Q: What does DFT (r2SCAN) give for the orthorhombic perovskite InLaO3 (001) surface (top layer 2 O, then O)?
A: The outer atoms move out from slab middle (O) is -0.28 Å.

Q: What does DFT (r2SCAN) give for a B atom occupying a Si lattice site next to an O atom occupying a N lattice site in beta-Si3N4?
A: The lowest energy found relative to the nearest pair (charge 0, 3.38 Å apart) is 1.36 eV and the lowest energy found relative to the nearest pair (charge 0, 3.91 Å apart) is 1.39 eV.

Task: estimate the hybrid DFT (HSE06) result for a P atom occupying a Te lattice site next to H at an interstitial site in zinc blende CdTe (F-43m, No. 216).
Answer: binding energy (positive if they attract) (Fermi level at mid-gap) 1.32 eV, binding energy (positive if they attract) (Fermi level at the conduction band's bottom) 0.97 eV and binding energy (positive if they attract) (between neutral defects) 2.83 eV

Task: estimate the r²SCAN+rVV10 result for the V2P4S13 (001) surface (P-1, No. 2) (top layer S, then S).
Answer: theoretical gap at face 0.45 eV

Task: estimate the r²SCAN with HSE06 band edges result for Ta vacancy in TbTaO4 (C2/c) (remark: 4f levels left out).
Answer: transition level above valence band (0/-1) 2.02 eV, transition level below conduction band (0/-1) 3.68 eV, transition level above valence band (-1/-5) 2.56 eV and transition level below conduction band (-1/-5) 3.15 eV

Q: What does r²SCAN+rVV10 give for HgNbS4 (P-1)?
A: The formation energy is -0.58 eV per atom.

Q: What does DFT (r2SCAN) give for the Al8Cu4Er (100) surface (I4/mmm, No. 139) (top layer Al, then Al and 4 Cu)?
A: The work function is 4.39 eV.

Q: What does hybrid DFT (HSE06) give for a Na atom occupying a Ca lattice site in Ca4P6O19 (P-1, No. 2) (Wyckoff 2i, at 0.19 0.01 0.63 in direct coordinates) (remark: further charges may be stable)?
A: The transition level above valence band (0/-1) is 1.04 eV and the transition level below conduction band (0/-1) is 6.39 eV.

Task: estimate the r²SCAN+rVV10 with HSE06 band edges result for Sb on Al's site in InAlSb2 (R3m) (in the growth that favours it most).
Answer: formation energy with Fermi level at valence band top (charge -4) 6.86 eV

Task: estimate the hybrid DFT (HSE06) result for a Sr atom occupying a Hf lattice site next to a vacancy on the O sublattice in ferroelectric orthorhombic HfO2.
Answer: transition level above valence band (0/-1) 4.29 eV, transition level below conduction band (0/-1) 1.79 eV, transition level above valence band (-1/-2) 4.91 eV, transition level below conduction band (-1/-2) 1.18 eV, transition level above valence band (-2/-4) 5.57 eV and transition level below conduction band (-2/-4) 0.51 eV

Task: estimate the r²SCAN+rVV10 with HSE06 band edges result for a vacancy on the Hg sublattice in Cd2HgS3 (Cc, No. 9) (optimal growth conditions for forming the defect) (remark: further charges may be stable).
Answer: formation energy with Fermi level in mid gap 2.17 eV

Task: estimate the r²SCAN with HSE06 band edges result for Sr vacancy in SrSnO3 (Imma) (remark: The perfect crystal gains by a distortion that a defect or a carrier set off in another calculation, so it is probably unstable at 0 K, and these numbers are for the undistorted form).
Answer: unpaired electrons (charge -1) 1 and unpaired electrons (charge -2) 0.00